First-principles data

DD-PBE0 on HSE06 geometries run on theta-Al2O3, nitrogen-vacancy pair (N_O–V_Al), charge -2, spin 1, on the Al site with 4 O at a mean 1.77 Å and the O site with 3 Al at a mean 1.83 Å, about Cs symmetry, nucleus: Al with 6 O at 1.84 to 1.96 Å, part of the defect, 3.53 Å from the atom with the most spin finished: quadrupole coupling eQVzz/h of ²⁷Al = 4.93 MHz, net spin on the atom (in its Voronoi cell) = 0.000 electrons
PBEsol on HSE06 geometries run on AlN, calcium-hydrogen pair (Ca_Al–H_i), charge +1, spin 1/2, about C1 symmetry, nucleus: Al with 4 N at 1.85 to 1.91 Å, 1.91 Å from the atom with the most spin finished: quadrupole coupling eQVzz/h of ²⁷Al = 4.94 MHz, net spin on the atom (in its Voronoi cell) = -0.002 electrons